{"formula": "Hf3CN2", "sg": "P6_322", "case": "+2.4% biaxial strain in the (0001) plane, other dimensions held", "xc": "r²SCAN", "average distance from each atom to its closest neighbor [Å]": 2.315, "minimum first-shell distance around C [Å]": 2.314, "longest center-to-vertex distance in the C coordination polyhedron [Å]": 2.314}
{"formula": "CdMgC2S6", "sg": "R-3", "case": "+1% biaxial strain in the (0001) plane, other dimensions held", "xc": "r²SCAN", "average distance from each atom to its closest neighbor [Å]": 1.901, "minimum first-shell distance around Mg [Å]": 2.615, "longest center-to-vertex distance in the Mg coordination polyhedron [Å]": 2.615}
{"formula": "CdCr2Se4", "sg": "Fd-3m", "case": "on the lattice of ZnCr2Se4", "xc": "PBE", "average distance from each atom to its closest neighbor [Å]": 2.510, "mean Cd-site bond distance (CN = 4) [Å]": 2.565}
{"formula": "C", "case": "freestanding sheet, +1% uniaxial strain in its plane, at right angles to a shortest lattice vector", "xc": "PBE", "remark": "doubtful: the k-mesh, or the interpolation on it, may be too coarse", "average distance from each atom to its closest neighbor [Å]": 1.424, "minimum first-shell distance around C [Å]": 1.424, "longest center-to-vertex distance in the C coordination polyhedron [Å]": 1.438, "in-plane lateral strain [%]": -0.274}
{"formula": "WMoO6", "sg": "P4/n", "case": "+2.4% biaxial strain in the (001) plane, other dimensions held", "xc": "PBEsol", "average distance from each atom to its closest neighbor [Å]": 1.809, "minimum first-shell distance around O [Å]": 1.713, "longest center-to-vertex distance in the O coordination polyhedron [Å]": 1.905}
{"formula": "MgZnSiGeO6", "sg": "R3", "case": "+1% uniaxial strain along [0001], other dimensions held", "xc": "PBE", "average distance from each atom to its closest neighbor [Å]": 1.868, "minimum first-shell distance around Ge [Å]": 1.883, "longest center-to-vertex distance in the Ge coordination polyhedron [Å]": 1.973}
{"formula": "Sc2InAlN4", "sg": "R-3m", "case": "+2.4% biaxial strain in the (0001) plane, other dimensions held", "xc": "PBEsol", "average distance from each atom to its closest neighbor [Å]": 2.226, "minimum first-shell distance around N [Å]": 2.176, "longest center-to-vertex distance in the N coordination polyhedron [Å]": 2.320}
{"formula": "ordered In0.875Al0.125As", "sg": "Pmm2", "case": "+4.5% biaxial strain in the (001) plane, other dimensions held", "xc": "r²SCAN", "average distance from each atom to its closest neighbor [Å]": 2.672, "minimum first-shell distance around As [Å]": 2.555, "longest center-to-vertex distance in the As coordination polyhedron [Å]": 2.743}
{"formula": "Sc2AlN3", "sg": "Immm", "case": "+4.5% shear strain between [001] and [100]", "xc": "PBEsol", "average distance from each atom to its closest neighbor [Å]": 2.073, "minimum first-shell distance around Sc [Å]": 2.119, "longest center-to-vertex distance in the Sc coordination polyhedron [Å]": 2.272}
{"formula": "CdCuO2", "sg": "R3m", "case": "+1% uniaxial strain along [0001], other dimensions held", "xc": "PBE", "average distance from each atom to its closest neighbor [Å]": 2.044, "minimum first-shell distance around Cu [Å]": 1.979, "longest center-to-vertex distance in the Cu coordination polyhedron [Å]": 2.032}
{"formula": "ordered Mg0.5Hg0.5Cl2", "case": "freestanding sheet", "xc": "PBEsol", "average distance from each atom to its closest neighbor [Å]": 2.538, "geometric thickness (center to center of the outermost atoms) [Å]": 3.047, "unit cell dimension a [Å]": 3.726, "lattice constant b [Å]": 13.12, "mean Hg-site bond distance (CN = 6) [Å]": 2.672}
{"formula": "NaSc2FeO6", "sg": "R-3", "case": "on the lattice of NaLa2FeO6", "xc": "r²SCAN", "average distance from each atom to its closest neighbor [Å]": 1.977, "mean Sc-site bond distance (CN = 3) [Å]": 2.120}
{"formula": "AlPN2", "sg": "R3m", "case": "on the lattice of AlBN2", "xc": "PBEsol", "average distance from each atom to its closest neighbor [Å]": 1.711, "P-site bond distance averaged over the first neighbor shell [Å]": 1.665}
{"formula": "GaGeSiO6", "sg": "P2", "case": "+1.5% biaxial strain in the (010) plane, other dimensions held", "xc": "LDA", "average distance from each atom to its closest neighbor [Å]": 1.672, "minimum first-shell distance around Si [Å]": 1.609, "longest center-to-vertex distance in the Si coordination polyhedron [Å]": 1.623}
{"formula": "rock salt CeO", "case": "-1.5% biaxial strain in the (111) plane, other dimensions held", "xc": "PBEsol", "average distance from each atom to its closest neighbor [Å]": 2.432, "minimum first-shell distance around O [Å]": 2.432, "longest center-to-vertex distance in the O coordination polyhedron [Å]": 2.432}
{"formula": "SnSi2O6", "sg": "C222", "case": "+3% biaxial strain in the (100) plane, other dimensions held", "xc": "PBE", "average distance from each atom to its closest neighbor [Å]": 1.678, "minimum first-shell distance around O [Å]": 1.640, "longest center-to-vertex distance in the O coordination polyhedron [Å]": 1.645}
{"formula": "Pb2TiSnO6", "sg": "Pmm2", "case": "+1.5% biaxial strain in the (001) plane, other dimensions held", "xc": "PBEsol", "average distance from each atom to its closest neighbor [Å]": 2.058, "minimum first-shell distance around Ti [Å]": 1.765, "longest center-to-vertex distance in the Ti coordination polyhedron [Å]": 2.055}
{"formula": "ordered Hf0.5Ti0.5O2", "sg": "Cm", "case": "+2% uniaxial strain along [010], other dimensions held", "xc": "PBE", "average distance from each atom to its closest neighbor [Å]": 1.920, "minimum first-shell distance around O [Å]": 1.740, "longest center-to-vertex distance in the O coordination polyhedron [Å]": 2.366}
{"formula": "Hf2TiS6", "case": "sheet, -1.5% biaxial strain in its plane", "xc": "PBEsol", "average distance from each atom to its closest neighbor [Å]": 2.456, "geometric thickness (center to center of the outermost atoms) [Å]": 3.002, "minimum first-shell distance around Ti [Å]": 2.412, "longest center-to-vertex distance in the Ti coordination polyhedron [Å]": 2.429}
{"formula": "ScGaBi2O6", "sg": "R3", "case": "+1.6% uniaxial strain along [11-20], other dimensions held", "xc": "PBE", "average distance from each atom to its closest neighbor [Å]": 2.075, "minimum first-shell distance around Sc [Å]": 2.058, "longest center-to-vertex distance in the Sc coordination polyhedron [Å]": 2.242}
{"formula": "cubic perovskite CsHgF3", "sg": "Pm-3m", "case": "+2% biaxial strain in the (001) plane, other dimensions held", "xc": "PBE", "average distance from each atom to its closest neighbor [Å]": 2.555, "minimum first-shell distance around Cs [Å]": 3.337, "longest center-to-vertex distance in the Cs coordination polyhedron [Å]": 3.370}
{"formula": "SnZrGe2Si2N8", "sg": "Pm", "case": "+3% biaxial strain in the (010) plane, other dimensions held", "xc": "PBE", "average distance from each atom to its closest neighbor [Å]": 1.862, "minimum first-shell distance around Sn [Å]": 2.021, "longest center-to-vertex distance in the Sn coordination polyhedron [Å]": 2.094}
{"formula": "PdNi2", "sg": "Immm", "case": "+1.5% uniaxial strain along [001], other dimensions held", "xc": "PBE", "average distance from each atom to its closest neighbor [Å]": 2.560, "minimum first-shell distance around Pd [Å]": 2.618, "longest center-to-vertex distance in the Pd coordination polyhedron [Å]": 2.652}
{"formula": "BaSnS2", "sg": "P2_1/c", "case": "+2% uniaxial strain along [010], other dimensions held", "xc": "r²SCAN", "average distance from each atom to its closest neighbor [Å]": 2.716, "minimum first-shell distance around Ba [Å]": 3.174, "longest center-to-vertex distance in the Ba coordination polyhedron [Å]": 3.247}